Computed values

Within optB88-vdW//r2SCAN+rVV10, the reaction phenol → C6H5O* + H* (by C-H scission) on Ru(0001) (clean surface) (1.01 nm² cell) (remark: not checked against measurements) is found to have a reaction energy (from the separated reactants to the adsorbed products) of -1.87 eV. Within rev-vdW-DF2, the reaction COOH* → CO* + OH* on Mo(111) (remark: not checked against measurements) is found to have a reaction energy (each species adsorbed separately) of -1.03 eV. Within rev-vdW-DF2//r2SCAN+rVV10, the reaction Ru(tmm)(CO)3 → Ru(tmm)(CO)2* + CO (Ru(tmm)(CO)3 = tricarbonyl(trimethylenemethane)ruthenium) on methylated a-SiO2 slab modeling SiOCH, bearing 2.8 Si-CH3 groups and 1.4 OH groups per nm² (1.45 nm² cell) (remark: not checked against measurements; one patch of a glass that a learned potential made; the slab may have a lower form) is found to have a reaction energy (from the separated reactants to the adsorbed products) of 0.84 eV, a reaction energy (from the separated reactants to the separated products) of 1.23 eV and a desorption energy of the gaseous product of 0.38 eV.